{"formula": "MgCdZn2O4 (magnesium cadmium zinc oxide)", "sg": "Cmmm, orthorhombic", "xc": "BEEF-vdW", "calculated maximum bandgap in the neighbourhood of the Fermi energy [eV]": 1.094, "calculated HOMO-LUMO gap [eV]": 1.094}
{"formula": "M-type GdTaO4", "case": "vanadium atom occupying a tantalum lattice site, 1/4 substitution", "xc": "hybrid DFT (HSE06)", "calculated maximum bandgap in the neighbourhood of the Fermi energy [eV]": 4.507, "calculated HOMO-LUMO gap [eV]": 4.507, "total magnetic moment per cell [μ_B]": 28, "max. atomic spin moment ms [μ_B]": 6.949}
{"formula": "Sn2Ge2STe3", "sg": "R3m, rhombohedral", "case": "neutral missing germanium atom (v_Ge) (next to 3 S and 3 Te), 32 atoms/cell", "xc": "hybrid DFT (HSE06)", "calculated maximum bandgap in the neighbourhood of the Fermi energy [eV]": 0.640, "calculated HOMO-LUMO gap [eV]": 0.000}
{"formula": "Na2CoSnO4 (sodium cobalt tin oxide)", "sg": "P2/m, monoclinic", "case": "lead atom occupying a tin lattice site (Pb_Sn), 1/4 substitution", "xc": "hybrid DFT (HSE06)", "calculated maximum bandgap in the neighbourhood of the Fermi energy [eV]": 2.255, "calculated HOMO-LUMO gap [eV]": 2.255, "total magnetic moment per cell [μ_B]": 12, "max. atomic spin moment ms [μ_B]": 2.698}